DFT results

At the r2SCAN level, YMgAl4 in F-43m, #216 (remark: without LO-TO splitting) shows a highest Γ-point phonon frequency of 407 cm^-1.